{"compound": "the reaction Mo(N(CH3)2)4(g) + 4 HI(g) → Mo(s) + 2 CH3NCH2(g) + 4 CH3I(g) + 2 NH3(g)", "method": "ωB97M-V with measured sublimation enthalpies", "remark": "this method missed its lab check", "enthalpy change of the reaction at 298 K [eV]": -1.25}
{"compound": "the reaction Ru(PhEt)(chd)(g) + 8 O2(g) → Ru(s) + C6H6(g) + 8 CO2(g) + 6 H2(g)", "system": "PhEt: ethylbenzene, chd: 1,3-cyclohexadiene", "method": "ωB97M-V with measured sublimation enthalpies", "remark": "this method missed its lab check", "enthalpy change of the reaction at 298 K [eV]": -33.32}